Computed values

## ZrTiB4 in P6/mmm
r2SCAN results
unscreened plasma energy of free electrons: 4.04 eV
least unscreened plasma energy over polarisations: 3.65 eV
lowest plasmon: 21.94 eV
sunlight absorbed by an opaque piece: 43 %
daylight through a 10 nm film: 21 %
width of hyperbolic range: 0.00 eV

## Y6GeTe2S3 in C2/m
r2SCAN results
reflectance (450 nm): 28 %
reflectance (550 nm): 26 %
reflectance (633 nm): 33 %
reflectance (650 nm): 34 %

## Na2CePaS4 in P2/m
r2SCAN results
mean Bader charge (Na): 0.87 e
mean Bader charge (Ce): 1.80 e
mean Bader charge (Pa): 2.04 e
mean Bader charge (S): -1.39 e

## YScZn in I4mm
r2SCAN results
mean Bader basin volume (Y): 22.4 Å³
mean Bader basin volume (Sc): 18.7 Å³
mean Bader basin volume (Zn): 29.0 Å³

## CsNiPS4 in I4/mcm
HSE06 results
theoretical least direct gap: 3.08 eV
theoretical band gap with spin-orbit coupling: 2.96 eV

## AgZn2 in Cmcm
r2SCAN results
mean Bader charge (Ag): -0.30 e
mean Bader charge (Zn): 0.15 e

## Sm2MgGe2 in P4/mbm
r2SCAN results
colour CIELAB (L*): 74
colour CIELAB (a*): -1
colour CIELAB (b*): 0.00
colour CIELAB (C*): 1

## Rb3PuF7 in Cm
r2SCAN+U results
electrons per atom (filled shells, F 2p): 5.6
band centre from the valence band top (filled shells, F 2p): -2.27 eV